DFT results

Q: What does a mean-field microkinetic model on r²SCAN+rVV10//rev-vdW-DF2 (worse than guessing on published processes) give for thermal ALD of Mo on Mo(110) from Mo((CH3)3CN)2(N(CH3)2)2, then CH3OH (doses: 10 Pa for 2 s then 100 Pa for 10 s, with 5 s purges) (remark: this model missed its lab check; the model has no sink for the precursor's carbon, so any that stays limits growth; saturation is unsure, as dense layers rebuild the surface; no growth of Mo, with solid C favoured; that may be false, as this functional puts deposition too far uphill; not yet steady)?
A: The net growth per cycle (GPC) of Mo at 100 °C is 0.00 atoms/nm² and the net growth per cycle (GPC) of Mo at 200 °C is 0.00 atoms/nm².

Task: estimate the a mean-field microkinetic model on RPBE//rev-vdW-DF2 (worse than guessing on published processes) result for thermal ALD of Mo3Si on Si-terminated Mo3Si(110) from MoF5, then SiHCl3, then H2 (doses: 10 Pa for 2 s then 100 Pa for 10 s then 100 Pa for 10 s, with 5 s purges) (remark: this model missed its lab check; growth from the precursor alone may be false; some by-products' volatility is assumed; saturation is unsure, as dense layers rebuild the surface; no growth of Mo3Si; that may be false, as this functional puts deposition too far uphill; not yet steady).
Answer: net growth per cycle (GPC) of Mo at 100 °C 0.00 atoms/nm² and net growth per cycle (GPC) of Si at 100 °C 0.00 atoms/nm²